DFT results

Task: estimate the PBEsol result for a (100) slab of Cr2 Gd1 Si2 (No. 139) (7.6 Å thick film) (remark: doubtful).
Answer: mean nearest-neighbour distance 2.518 Å, film thickness measured between the outermost atomic centers 6.176 Å and minimum interatomic distance 2.402 Å

Q: What does PBEsol+DMFT give for a (110) slab of Co2 Hf1 Sc1 (No. 123) (8.8 Å thick film)?
A: The max. long-lived d moment (PM state) is 0.259 μB, the instantaneous d-shell moment (maximum over sites) is 1.454 μB and the quasiparticle mass enhancement is 1.399.

Q: What does r²SCAN give for Co1 La1 N3 (No. 12)?
A: The lattice constant a is 10.71 Å, the cell length b is 4.045 Å, the lattice parameter c is 7.447 Å and the conventional unit cell angle β is 103.1 °.

Task: estimate the r²SCAN result for Au1 Ba1 Ga1 (No. 198).
Answer: average volume per atom 28.2 Å³ per atom